Crystal  Symmetry  System  Method  Result
La5Ag4  C2/m  (0 1 0) slab, 4.0 Å thick layer  DFT (r2SCAN)  density of electronic states g(E) within roughly 0.2 eV on either side of the Fermi level 1.371 states/eV per atom
MgScAu2Si2  P-6m2  (11-20) surface, 4.2 Å film  hybrid DFT (HSE06)  density of electronic states g(E) within roughly 0.2 eV on either side of the Fermi level 0.524 states/eV per atom
La3Ni4Ga2  C2/m  (010) surface, 4.2 Å film  DFT (PBEsol)  density of electronic states g(E) within roughly 0.2 eV on either side of the Fermi level 0.769 states/eV per atom
Nb2Ru  I4/mmm  -  OFR2  density of electronic states g(E) within roughly 0.2 eV on either side of the Fermi level 0.931 states/eV per atom; Fermi-surface average of vF 3.956 10⁵ m/s